Simulation summary

Calculations on CoAgCu<sub>3</sub> in R3m with BEEF-vdW yield a volume of 13.4 Å³ per atom. With GGA-PBEsol, we obtain for Fr<sub>2</sub>AgCl<sub>6</sub> in Fm-3m (P = 6 GPa) a volume of 23.7 Å³ per atom. Calculations on AgNaZn3O4 in Cm with GGA-PBEsol yield a volume of 12.8 Å³ per atom. With DFT-LDA, we obtain for CaSnC2O6 in R-3 a volume of 12.5 Å³ per atom. With r²SCAN, we obtain for Na<sub>3</sub>Cu<sub>3</sub>Zn<sub>2</sub>NiO<sub>6</sub> in P31m a volume of 11.9 Å³ per atom. With DFT-LDA, we obtain for beta-O in R-3m a volume of 15.5 Å³ per atom. Calculations on TaW<sub>2</sub>Mo<sub>3</sub>Co<sub>7</sub> in R3m with PET-OMat-S (machine-learned potential) yield a volume of 12.9 Å³ per atom. With r²SCAN+rVV10, we obtain for Ge<sub>2</sub>Si<sub>3</sub>C<sub>7</sub> in Amm2 (P = 3 GPa) a volume of 12.6 Å³ per atom.